{"compound": "orthorhombic HfTa2P(100)", "space_group": "Cmcm, no. 63", "system": "terminated by HfTa2P over HfTa2P", "method": "DFT (r2SCAN)", "E_surf [J/m2]": 2.73}